DFT results

interstitial O in a stack of amorphous HfO2 and amorphous SiO2 between TiN(001) electrodes with 1.7 more O per nm², 10.5 Å from the electrode's outer plane at interface 1 (with the amorphous HfO2) and 1.7 Å from the boundary between the oxides, in the amorphous HfO2, 8.6×10¹³ per cm² | HSE06 (remark: one site in one model; the defect moves or rebonds away from this site; includes a wider rearrangement of the stack; only one void was searched; not checked against measurements) | defect formation energy for electrons exchanged with the electrode Fermi level, with respect to O₂ molecules -5.40 eV
ionizing collision of an electron with a free GaHCl₂ molecule producing GaHCl + Cl⁺ + 2e | B2GP-PLYP-D3(BJ)//ωB97X-D3(BJ) (remark: not checked against measurements) | thermochemical threshold E_th(0 K) 17.20 eV
CF₃CH₂OH on clean Cu(111), coverage 1.14 per nm², intact | rev-vdW-DF2 (remark: the same calculation in r2SCAN+rVV10 missed its lab check) | binding energy to the surface (negative if bound) -0.35 eV
hcp Ru(0001) / one sheet of graphene / CsCl-type NiAl(110) junction, listed from the bottom up, matched at 15:18:8 surface cells, strained by up to 2.6%, each crystal's close-packed rows turned from the last one's by 18° then 19°, taking the sheet's zigzag rows | PBEsol + Landauer transport (remark: the same calculation in r2SCAN missed its lab check on sharp joins of pure metals; an idealized interface; a lower structure may exist) | areal resistance 5.48 fΩ m² | mean electron reflectivity seen from the lower Ru 90.6 % | mean reflection probability, electrons incident from upper NiAl 84.5 % | Landauer–Büttiker conductance per unit area 0.1597 ×10¹⁵ S/m²
Ge₃LaRh (space group I4mm), r2SCAN structure | r²SCAN with spin–orbit coupling | G/A (ballistic) across (001) 0.390 ×10¹⁵ S/m² | G/A (ballistic) across (100) 0.364 ×10¹⁵ S/m² | G/A (ballistic) across (110) 0.355 ×10¹⁵ S/m² | G/A (ballistic) across (101) 0.377 ×10¹⁵ S/m² | G/A (ballistic) across (111) 0.364 ×10¹⁵ S/m²
molybdenum (space group Im3̄m), F interstitial at the 1/2⟨111⟩ screw dislocation, Burgers vector 1/2⟨111⟩, line along ⟨111⟩, one defect per 8.1 Å of line | RPBE on PBEsol geometries (remark: the same calculation in r2SCAN missed its lab check in other metals) | defect–dislocation binding energy, positive for attraction 1.42 eV
amorphous InGaZnO4 of low density (5.24 g/cm³), In atom (bonded to 5 O at 2.02 to 2.19 Å), defect-free, quenched sample 8 | r2SCAN (remark: such values missed their lab check, which had only other elements; a learned potential made the glass) | quadrupole coupling constant C_Q of ¹¹⁵In -231 MHz | asymmetry parameter η of the electric field gradient tensor 0.19
pristine TiN(100), TiCl4 adsorbed on a full inhibitor layer of butanethiol (bound by BuSH → C4H9S* + ½ H2; 5.6 per nm²), less one molecule per cell,, 1.78 nm² cell, gas at 10 Pa | transition-state theory on r²SCAN+rVV10 (remark: not checked against measurements; its electronic state is in doubt; the reference layer relaxed to a lower form; with estimated vibrations) | log10 θ_mol,eq (fractional, non-reactive) at 250 °C -8.6
Ca+Hf co-substituted rocksalt AlN (cation-site fractions: 12.5% Ca, 12.5% Hf), stress-free, one quasi-random Al36Ca6Hf6N48 cell | PBEsol (remark: not checked against measurements) | a-axis length 4.240 angstrom
dimerized Si(100) slab (2×1 reconstruction, one terminal H per dimer atom), band of the symmetric C-H stretch of CH2 bonded to C and Si (mixed with the symmetric C-H stretch of CH2 bonded to two C; one mode per cell) at the reacting site after the step Si-H* + Si(nPr)Cl3 → Si-Si(nPr)Cl2* + HCl, 1.2 nm² cell | r²SCAN+rVV10 (remark: the product may have lower forms) | harm. freq. 2995 cm-1 | anharmonic wavenumber estimated from a Morse potential 2865 cm-1 | harmonic wavenumber ν̃ of the deuterated analogue (D instead of H) 2179 cm-1
gas-phase dissociation Hf(NMe2)2 → Hf(NMe2) + NMe2 | B2GP-PLYP-D3(BJ)//ωB97X-D3(BJ) (remark: not checked against measurements) | bond cleavage energy at 0 K 4.02 eV
cobalt metal (space group P6₃/mmc), (0001) cleavage, cut between atomic planes 1.98 Å apart | r²SCAN+rVV10 on rescaled PBEsol geometries (remark: not checked against measurements) | relaxed work of separation W_sep in the 1×1 surface cell (both surfaces combined) 5.08 J/m² | rigid W_sep (both faces together, unrelaxed) 5.26 J/m² | maximum traction under rigid separation (estimated at the PBEsol peak-traction opening) 36.6 GPa
one palladium atom on a suspended hexagonal BN single layer containing a double vacancy | rev-vdW-DF2 on r²SCAN+rVV10 geometries (remark: not checked against measurements; leaving the opening costs more) | trans-sheet penetration energy barrier measured from the as-landed position 0.80 eV
N(CH₃)₂(ads) layer on hex-MoSi₂(101̄1) (Si-term.), 1.07 nm² cell | r²SCAN+rVV10//rev-vdW-DF2 (remark: not checked against measurements; the surface itself rearranges; at best metastable in rev-vdW-DF2; may be far too high, as forms that rebuild the surface were set aside) | adlayer energy of formation normalized per adsorbate, 7.5 adsorbates per nm², reference gases CH₄, NH₃ and H₂ 2.65 eV
alpha-stannous oxide, niobium-on-tin substitution | DD-RSH-CAM (remark: an unsure finite-size correction; less sure for a partly filled d or f shell; a charge may not be stable; the host's gap may be too wide; this method missed its lab check) | double donor level (+1/+2) above E_v 0.25 eV | double donor level (+1/+2) below E_c 0.25 eV
gaseous ReOCl3, name: trichlorooxorhenium | r²SCAN-D4//ωB97X-D3(BJ) (remark: the singlet is spin-contaminated, so the true gap is probably about twice this) | electronic energy of the singlet state with respect to the triplet state 0.20 eV
SiF(NH₂)₂⁺ formation from gas-phase SiF₂(NH₂)₂ (e⁻ + SiF₂(NH₂)₂ → SiF(NH₂)₂⁺ + F + 2e⁻) | r²SCAN-D4//ωB97X-D3(BJ) (remark: not checked against measurements) | thermochemical threshold E_th(0 K) 13.34 eV
gaseous Cu(hfac), name: (hexafluoroacetylacetonato)copper | binary-encounter-Bethe (BEB) theory on Hartree-Fock orbitals with an ωB97M-V threshold (remark: not checked against measurements; its ionization threshold is unsure; Hartree-Fock's electronic state may differ from DFT's) | Maxwell-averaged electron ionisation rate coefficient ⟨σv⟩ at T_e = 2 eV 1.9e-16 m³/s | Maxwell-averaged electron ionisation rate coefficient ⟨σv⟩ at T_e = 3 eV 1.5e-15 m³/s | Maxwell-averaged electron ionisation rate coefficient ⟨σv⟩ at T_e = 5 eV 1.1e-14 m³/s | Maxwell-averaged electron ionisation rate coefficient ⟨σv⟩ at T_e = 10 eV 7.6e-14 m³/s
AlMe2Cl adsorbed on AlN(0001), with NH2 on three in four of the top Al atoms and NH3 on the rest, coverage 1.00 per nm², intact | RPBE-D3//r²SCAN+rVV10 (remark: not checked against measurements; the slab has an unscreened polarization field) | adsorption energy referenced to half a gas-phase [AlMe2Cl]2 molecule -0.74 eV
the gas-phase dissociative electron attachment e⁻ + Et2S2 → CH3CHSSCH2CH3 + H⁻, parent molecule: diethyl disulfide | PBE0-D3(BJ)//ωB97X-D3(BJ) (remark: not checked against measurements) | thermochemical threshold E_th(0 K) 3.22 eV
amorphous multicomponent oxide with In, Ga and Zn cations in a mole ratio of 4:2:3, O atom (bonded to 1 In, 1 Ga and 1 Zn at 1.81 to 2.23 Å), defect-free, quenched sample 4 | r2SCAN (remark: such values missed their lab check; a learned potential made the glass) | ¹⁷O quadrupole coupling C_Q (eQV_zz/h) 4.55 MHz | asymmetry parameter η of the electric field gradient tensor 0.67
MnCl₂ (101̄4), reaction Mn* + 2 Cl* + TMEDA(g) → Mn vacancy + MnCl2(TMEDA)(g) (TMEDA = tetramethylethylenediamine) at a top Mn atom (originally bonded to 5 Cl), 1.58 nm² cell | r²SCAN+rVV10 (remark: not checked against measurements) | overall reaction energy, normalised to the number of atoms removed 0.73 eV
the gas-phase dissociation PEt → P + C2H5 | CCSD(T)//ωB97X-D3(BJ) (remark: not checked against measurements) | bond cleavage energy at 0 K 2.51 eV
an O vacancy in amorphous In-Ga oxide (In:Ga = 1:5), 180-atom sample no. 8 | HISS + transition-state theory with r²SCAN prefactors (remark: a learned potential made the glass; not checked against measurements) | common logarithm of the defect's effective diffusion coefficient in cm² s⁻¹, 100 °C, E_F = E_C, trapping at charge 0 included -25.7 | common logarithm of the defect's effective diffusion coefficient in cm² s⁻¹, 200 °C, E_F = E_C, trapping at charge 0 included -20.3 | common logarithm of the defect's effective diffusion coefficient in cm² s⁻¹, 300 °C, E_F = E_C, trapping at charge 0 included -16.7 | common logarithm of the defect's effective diffusion coefficient in cm² s⁻¹, 400 °C, E_F = E_C, trapping at charge 0 included -14.3
gaseous MoOS2⁺, doublet, rearranged, cation of: oxodisulfidomolybdenum | ωB97X-D3(BJ) | ZPE 0.172 eV
HCOOH adsorbed on Rh(111) with a precoverage of 3.0 CH₂CHCH₂ nm⁻², 1.01 nm² cell | r²SCAN+rVV10//rev-vdW-DF2 (remark: the same calculation in rev-vdW-DF2 missed its lab check on clean surfaces; an adsorbed state may be short-lived; the slab's lower magnetic state isn't used) | E_ads − E_ads(clean surface), positive if weaker 0.20 eV
Ga vacancy with added 3 H near the interface of amorphous SiO2 on amorphous InGaZnO4 (model 2), 2.4 Å into the amorphous InGaZnO4 from interface 1 | HSE06 (remark: one site in one model; this method missed its lab check) | isotropic part of the 17O hyperfine tensor at the atom with the largest spin, charge state +1 -70.1 MHz
a-In-Zn-O (cation ratio In:Zn = 1:5), H atom (neighbours Zn at 1.64 Å (which has 4 O), Zn at 1.66 Å (3 O); nearest O at 2.38 and 2.42 Å) at interstitial H (charge -1; as H on metal; nearest metals Zn at 1.6 Å, Zn at 1.7 Å, Zn at 2.7 Å, Zn at 2.7 Å and Zn at 2.8 Å) | r2SCAN (remark: such values missed their lab check, which had only other elements; a learned potential made the glass; usually not the lowest form at this charge; the sign means little, as η is near 1) | ²H NMR quadrupolar coupling parameter C_Q 0.047 MHz | asymmetry parameter η of the electric field gradient tensor 0.95
an N dangling bond (backed by two Si) with added H near the interface of SiO2 on Si3N4 (model 2), 1.2 Å into the amorphous Si3N4 from interface 2 | HISS (remark: one site in one model; shallow levels aren't counted; a lower structure may be missing) | equilibrium charge state over the entire bandgap of amorphous Si₃N₄ 0.00 e
cyclic C(C(C)(CH₂))CHCHC(CH₂)CHCH adsorbed on Ru(0001) | RPBE//rev-vdW-DF2 (remark: the same calculation in rev-vdW-DF2 missed its lab check) | formation energy w.r.t. CH₄(g) + H₂(g) 11.71 eV
rutile TiO2 with 1 Sc for Ti and 1 V for Ti in 8 formula units, lowest arrangement found, stress-free, space group P1, the ideal rutile cell's axes a ≤ b | PBEsol (remark: not checked against measurements; the cell is polar, so this may be a frozen ferroelectric's response; undoped rutile TiO2 comes out much too soft; includes local shifts around the defects) | ionic polarization calculated from formal charges 15.4 μC/cm²
atomic Si adsorbed on Ni/Si-terminated NiSi(111) precovered with 7.8 O per nm², 1.16 nm² cell | r²SCAN+rVV10//rev-vdW-DF2 (remark: the same calculation in rev-vdW-DF2 missed its lab check on clean surfaces; the surface itself rearranges; the layer rearranges into a lower form than its reference; the layer has a lower arrangement that the search missed; the search may have missed a lower arrangement of the layer) | formation energy w.r.t. SiH₄(g) + H₂(g) -1.04 eV | E_ads − E_ads(clean surface), positive if weaker -0.25 eV